Cd$_{2}$BaSb$_{2}$ (space group P-3m1), (10-11) surface, 7.3 Å film | LDA (remark: doubtful: it includes the strain energy of another functional's geometry) | surface energy 0.4 J/m2